Calculated properties

rhombohedral ordered GaP0.5As0.5 [R3m], ordered R3m structure with 12% unlike-atom pairs
functional: PET-MAD-S 1.6 (machine-learned potential)
energy relative to the R3m order with 25% unlike pairs: -0.925 meV/atom